{"compound": "alpha-quartz SiO2", "system": "H interstitial defect, charge -1, C1 symmetry, atom: the defect's H, with 1 Si as neighbours", "method": "r²SCAN", "Einstein frequency along the stiffest axis (all other atoms fixed) [cm-1]": 2017, "Einstein wavenumber along the intermediate principal axis (all other atoms fixed) [cm-1]": 1237, "Einstein-oscillator wavenumber ν̃_E for one atom vibrating along its axis of smallest force constant in an otherwise rigid lattice [cm-1]": 1000}
{"compound": "unterminated amorphous InGaZnO4", "system": "reaction HfCl3* → HfCl2* + Cl* (further dissociation; following HfCl4 → HfCl3* + Cl*; the grafted Hf is bonded to three O of the surface), computational cell spanning 1.16 nm^2", "method": "transition-state theory on rev-vdW-DF2//r2SCAN+rVV10", "remark": "not checked against measurements; one patch of a glass that a learned potential made; other bonds change too", "lg(k/s⁻¹) for passage through the transition state at 100 °C": 7.2, "lg(k/s⁻¹) for passage through the transition state at 200 °C": 8.2, "lg(k/s⁻¹) for passage through the transition state at 300 °C": 8.8, "lg(k/s⁻¹) for passage through the transition state at 400 °C": 9.2}
{"compound": "Si3H8* + Br* -> SiH3SiH2SiH2* + HBr* step on the Si-terminated NbSi2(10-12) slab", "method": "RPBE//rev-vdW-DF2", "remark": "not checked against measurements", "reaction energy E_rxn, non-interacting separate adsorbates [eV]": 0.71}
{"compound": "pair of neutral S and Xe atoms in vacuum", "system": "in the lowest electronic state located", "method": "scalar-relativistic r2SCAN", "HOMO level at 0.25 Å separation [eV]": -1.96, "HOMO level at 0.3 Å separation [eV]": -3.66, "HOMO level at 0.35 Å separation [eV]": -2.71, "HOMO level at 0.4 Å separation [eV]": -2.94, "HOMO level at 0.45 Å separation [eV]": -3.05, "HOMO level at 0.5 Å separation [eV]": -3.11}
{"compound": "gas-phase ion-pair formation e⁻ + SnMe3(SiMe3) → SnMe3⁻ + SiMe3⁺ + e⁻", "method": "r2SCAN-D4//ωB97X-D3(BJ)", "remark": "not checked against measurements", "thermochemical threshold E_th(0 K) [eV]": 7.48}
{"compound": "Si(100)-2×1:H, with a single H on every dimer atom", "system": "reaction Si-H* + MoCl5 → Si-MoCl4* + HCl at a full inhibitor layer of butylphosphonic acid (bound by BuPO3H2 + H* → PC4H10O3* + H2; 5.1 per nm²), less one molecule per cell,, 1.18 nm² periodic slab model", "method": "HSE06-D3(BJ)//r2SCAN+rVV10", "remark": "not checked against measurements; the separated products may be too high", "ΔE_rxn (separated reactants → separated products) [eV]": 0.61}
{"compound": "(Hf, C)-codoped AlN in the layered hexagonal structure (buckling fixed at zero, 4.17% cation and 4.17% anion substitution, respectively)", "system": "zero external stress, random alloy modelled by one Al46Hf2C2N46 SQS", "method": "HSE06 on r2SCAN+rVV10 geometries", "remark": "not checked against measurements", "energy relative to the wurtzite-type (B4) structure [meV per formula unit]": 197.5}
{"compound": "reaction HCl* + O* → OH* + Cl* on Mo/Si-terminated tetragonal MoSi2(110)", "method": "harmonic transition-state theory on r2SCAN+rVV10//rev-vdW-DF2", "remark": "the same calculation in rev-vdW-DF2 missed its lab check on barriers; the saddle has no imaginary mode on a rigid slab", "log10 k_fwd (s⁻¹ per site, unit coverages) at 200 °C": 9.6, "log10 k_fwd (s⁻¹ per site, unit coverages) at 300 °C": 10.0, "log10 k_fwd (s⁻¹ per site, unit coverages) at 400 °C": 10.3, "300 °C reverse rate constant per site at unit coverages, log10(k/s⁻¹)": 4.5}
{"compound": "monoclinic HfO2", "system": "O self-interstitial, charge +1, spin 1/2, about C1 symmetry, nucleus: Hf with 7 O at 2.05 to 2.26 Å, 3.22 Å from the atom with the most spin", "method": "HSE", "integrated spin magnetization in the atom's Voronoi volume [electrons]": -0.002, "atomic d spin population ρ_d (PAW sphere) [electrons]": -0.002}
{"compound": "As2Se3", "space_group": "C2/m", "system": "interstitial Ru", "method": "G0W0 from r2SCAN + r2SCAN+rVV10 relaxation energies", "remark": "a lower state may be missing; less sure for a partly filled d or f shell; not converged with the cell's size; not checked against measurements", "trap level E_t − E_v (0/2+) [eV]": 0.52}
{"compound": "Pt(MeCp)Me3 adsorbed on bare Pt(111)", "system": "non-dissociative adsorption, θ = 0.94 nm⁻²", "method": "vdW-DF2", "remark": "partly dissociated, with a bond stretched by over 18%", "minimum C-Pt distance between adsorbate C and surface Pt [Å]": 2.47}
{"compound": "amorphous indium gallium zinc oxide with an atomic ratio of In:Ga:Zn = 1:3:2", "system": "Ga atom (bonded to 4 O; 3.24 Å from the defect) at an O vacancy holding one H (charge -1; as H on metal; the missing O was bonded to 2 Ga and 1 Zn; nearest metals Zn at 1.2 Å, Ga at 1.8 Å, Ga at 2.2 Å, Zn at 3.1 Å and Zn at 3.6 Å)", "method": "r²SCAN", "remark": "such values missed their lab check; a learned potential made the glass; metals trap two of the electrons, and in HSE06 such forms are almost never as stable as charge +1; includes a lasting rearrangement of the glass", "gallium-71 quadrupolar coupling C_Q [MHz]": -18.3, "asymmetry η_Q of the quadrupole coupling tensor": 0.74}
{"compound": "monoclinic Ga2O3", "system": "F incorporated on the O sublattice paired with a H interstitial defect, most stable configuration of each charge state", "method": "HSE", "remark": "the pair may not be bound; not checked against measurements", "ε(+2/0) − E_VBM at ΔV/V = -1.5% (hydrostatic) [eV]": 3.869, "ε(+2/0) − E_VBM at ΔV/V = +1.5% (hydrostatic) [eV]": 3.826, "defect level E(+2/0) − E_v, (001) biaxial strain of -2% [eV]": 3.812, "defect level E(+2/0) − E_v, (001) biaxial strain of +2% [eV]": 3.784, "(+2/0) charge transition level above the VBM at -1% strain under uniaxial stress along [100] [eV]": 3.861, "(+2/0) charge transition level above the VBM at +1% strain under uniaxial stress along [100] [eV]": 3.831}
{"compound": "AlClI3 on Al/Sc-terminated Al3Sc(111)", "method": "rev-vdW-DF2", "remark": "some starts fell apart, so it may be short-lived", "q_Bader(ads) [e]": -0.72, "adsorption-induced work function change at a coverage of one adsorbate per 1.16 nm² [eV]": 0.55, "highest harmonic vibrational frequency of the adsorbate [cm-1]": 510}
{"compound": "shorted BaTiO3 FeCAP (P4mm phase, (001) orientation) with SrO-terminated SrRuO3(001) on both sides", "system": "17 cation layers, TiO2-terminated, -1% biaxial strain, cubic perovskite SrRuO3 strained to match the film, abrupt interfaces, single domain", "method": "r2SCAN+rVV10", "remark": "this method missed its lab check; sensitive to spin; a band edge is near the Fermi level in r2SCAN+rVV10, so carriers may spill into the film; includes any change in the interface's bonding", "change in electron Schottky barrier height on polarization reversal (P away from minus toward the electrode) [eV]": 1.00, "change in electron barrier height on polarisation reversal (away from the electrode minus towards it, rescaled to a thick film) [eV]": 1.45, "screening length λ_eff [Å]": 0.163}
{"compound": "a free-standing (111) film of 5 cation layers cut from polar orthorhombic (Pca21) Hf0.5Zr0.5O2", "system": "polar axis c, Hf and Zr in alternate planes, at -3% biaxial strain, with 1 × (OH⁻ added on the positive face and H⁺ added on the negative face) per 43 Å² cell", "method": "r2SCAN+rVV10", "remark": "not checked against measurements", "mean length of the bonds from OH to its 2 coordinating metal ions at the positive polar termination [Å]": 2.22, "avg. Bader partial charge of OH (bound to 2 cations, positive polar surface) [e]": -0.69}
{"compound": "Ir_2 cluster on hydroxylated α-Al2O3(0001) with 15.3 bridging OH groups per nm²", "system": "best structure from the search, no reaction with the substrate", "method": "rev-vdW-DF2", "remark": "the same calculation in r2SCAN+rVV10 missed its lab check", "E_b = [n E_adatom/slab − E_cluster/slab − (n − 1) E_slab]/n [eV]": 1.71, "energy cost of splitting off one atom as an isolated adatom [eV]": 3.42, "formation energy per metal atom (reference: bulk metal) [eV]": 4.42, "binding energy per atom relative to free atoms (positive = bound) [eV]": 3.29}
{"compound": "WO(NH2) + O⁺ + 2e⁻ channel in the electron ionization of gas-phase WO2(NH2)", "method": "CCSD(T)//ωB97X-D3(BJ)", "remark": "not checked against measurements; a large triples correction", "thermochemical threshold E_th(0 K) [eV]": 21.00}
{"compound": "gas-phase TS for protolytic formation of BCl2OCHO from BCl3 and HCOOH with release of HCl", "system": "singlet-state reaction", "method": "ωB97X-D3(BJ)", "distance between the H and Cl atoms of the bond being made [Å]": 1.40, "Mayer bond order of the forming H-Cl bond": 0.72}
{"compound": "bare TiN(100)", "system": "C atom (bonded to 3 H and C; one of 3 alike) of intact adsorbed NEt3, coverage 0.86 per nm²", "method": "RPBE ΔSCF on r2SCAN+rVV10 geometries", "remark": "not checked against measurements; the hole is probably overscreened in this small cell", "core-level C 1s binding-energy shift (relative to C bonded to 3 H and C in gaseous NEt3, after adding the adsorbate-free surface's work function) [eV]": -1.48}
{"compound": "the gas-phase dissociative ionization e⁻ + ZnMeEt → ZnMe + C2H5⁺ + 2 e⁻", "method": "B2GP-PLYP-D3(BJ)//ωB97X-D3(BJ)", "remark": "not checked against measurements", "thermochemical threshold E_th(0 K) [eV]": 10.91}
{"compound": "solid W(C5H12N2S)(CO)5 (C5H12N2S has SMILES CN(C)C(=S)N(C)C)", "system": "molecular crystal, space group P21/c, 4 formula units per primitive cell", "method": "rev-vdW-DF2", "remark": "this method missed its lab check on differences between like compounds", "zero-point energy change on sublimation [kJ mol⁻¹]": -5.3}
{"compound": "surface step H2O* + F* → HF* + OH* on an Mo(110) slab carrying 10.7 preadsorbed F atoms per nm²", "system": "periodic surface cell of 1.12 square nanometres", "method": "rev-vdW-DF2", "remark": "this method missed its lab check on clean surfaces' barriers; the layer has a lower arrangement that the search missed; the layer rearranges into a higher form than its reference, and a lower one may exist", "ΔE_a,app (covered − clean), with gas-phase reference states [eV]": 0.18}
{"compound": "SiO2 etching by aqueous OH⁻ plus N(CH3)4⁺ (cluster Si(OH)F2-OSiH3, Si-O bond broken)", "system": "3 additional explicit water molecules, 1 M preassociated etchant, alternative associative pathway, not the lowest path found", "method": "PBE0-D3(BJ)/SMD//B3LYP-D4", "remark": "this method missed its lab check", "Gibbs energy of activation at 25 °C taken as the largest increase from the reactants or any preceding minimum [kJ mol⁻¹]": 58.3}
{"compound": "a-Si3N4 surface bearing 4.3 NH2 groups and 4.3 NH groups per nm²", "system": "reaction [C2F3O2]* + Hf(NMe2)4 → NMe2* + [C2F3O2]Hf(NMe2)3 (Hf(NMe2)4 = tetrakis(dimethylamido)hafnium) at a full inhibitor layer of CF3COOH (bound by CF3COOH + NH2* → C2O2F3* + NH3; 3.4 per nm²), less one molecule per cell,, 1.16 nm² periodic slab model", "method": "HSE06-D3(BJ)//r2SCAN+rVV10", "remark": "not checked against measurements; its edge-sharing tetrahedra may be unusually reactive; one patch of a glass that a learned potential made; the slab has a lower form", "ΔE_rxn (separated reactants → adsorbed products) [eV]": -1.33, "ΔE_rxn (separated reactants → separated products) [eV]": -0.82}
{"compound": "amorphous MoO3 with an OH density of 4.1 nm⁻², as a model of native Mo oxide", "system": "reaction [C6H6N]* + Hf(NMe2)4 → NMe2* + [C6H6N]Hf(NMe2)3 (Hf(NMe2)4 = tetrakis(dimethylamido)hafnium) at a full inhibitor layer of aniline (bound by aniline + OH* → C6H6N* + H2O; 2.7 per nm²), 1.46 nm² supercell, gas pressure 10 Pa", "method": "transition-state theory on rev-vdW-DF2//r2SCAN+rVV10", "remark": "not checked against measurements; a structure isn't fully relaxed; an inhibitor lifts off the surface, over an unknown barrier; from a constrained structure, not a true saddle; its electronic state is in doubt; one patch of a glass that a learned potential made; with estimated vibrations", "log10 of the net turnover frequency in s⁻¹ at 150 °C, neglecting competing reactions": -0.9, "log10 of the net turnover frequency in s⁻¹ at 250 °C, neglecting competing reactions": 0.1, "log10 of the net turnover frequency in s⁻¹ at 350 °C, neglecting competing reactions": 0.4}
{"compound": "amorphous indium gallium zinc oxide with an atomic ratio of In:Ga:Zn = 1:3:6", "system": "O atom (bonded to 1 In, 1 Ga and 2 Zn; 2.82 Å from the defect) at interstitial H (charge +1; as a hydroxyl; nearest metals Zn at 2.2 Å, Zn at 2.4 Å, Zn at 2.4 Å, Ga at 2.6 Å and Zn at 2.8 Å)", "method": "LAK on r2SCAN geometries", "remark": "such values missed their lab check; a learned potential made the glass; includes a lasting rearrangement of the glass", "¹⁷O quadrupole coupling constant (C_Q) [MHz]": 2.48}
{"compound": "the gas-phase dissociative electron attachment e⁻ + AlI3 → AlI2 + I⁻", "method": "PBE0-D3(BJ)//ωB97X-D3(BJ)", "remark": "not checked against measurements", "thermochemical threshold E_th(0 K) [eV]": 0.31}
{"compound": "layered hexagonal (held flat) Ga0.75Sc0.25N with compensating vacancies on 4.17% of the cation sites and compensating vacancies on 4.17% of the N sites", "system": "zero external stress, random alloy modelled by one Ga34Sc12N46 SQS", "method": "r2SCAN+rVV10", "cell volume per cation [Å^3]": 22.84, "lattice constant ratio (c/a)": 1.336}
{"compound": "AlN(0001), with NH2 on three in four of the top Al atoms and NH3 on the rest", "system": "surface N atom (bonded to H and Al, and to C of the adsorbate; accepting 2 H bonds from N, donating an H bond to N; level with the adsorbate-free surface's top heavy atom) beside reacted CF2 (turned into CHF2 (with H from the slab, on N)), coverage 1.00 per nm²", "method": "PBEsol ΔSCF on r2SCAN+rVV10 geometries", "remark": "its lab check passed, but had no case like this; the slab has an unscreened polarization field; the slab's own field lowers the top's lines by roughly 0.55 eV against the substrate's; other products may be lower", "N 1s binding energy (referenced to the vacuum level of the adsorbate-free surface, calibrated to one measured line) [eV]": 402.16, "N 1s CLS relative to the substrate component [eV]": 1.32}
{"compound": "wurtzite Al0.67Sc0.33N(0001) film sandwiched between two Pt(110) electrodes under short-circuit boundary conditions", "system": "8 cation layers thick, ordered alloy with minority cations in zigzag chains, fcc Pt strained to match the film, abrupt interfaces, single domain", "method": "RPBE on r2SCAN+rVV10 geometries", "remark": "the same calculation in r2SCAN+rVV10 missed its lab check; the electrode is strained by up to 6.5%; includes any change in the interface's bonding", "change in electron Schottky barrier height on polarization reversal (P away from minus toward the electrode) [eV]": 0.15}
{"compound": "rhombohedral LaAlO3", "space_group": "R-3c", "system": "F incorporated on the O sublattice, most stable configuration of each charge state", "method": "r²SCAN", "remark": "rough, as the host's stress is far from linear; not checked against measurements", "lowest eigenvalue of the elastic dipole tensor in charge state +1, with the Fermi level at the VBM (positive for lattice expansion) [eV]": 0.8, "intermediate principal component of the defect elastic dipole in charge state +1, Fermi energy at the valence-band maximum, positive for a defect that expands the host [eV]": 1.3, "largest elastic dipole eigenvalue at charge +1, Fermi energy at the valence-band maximum (positive if the lattice expands) [eV]": 1.3}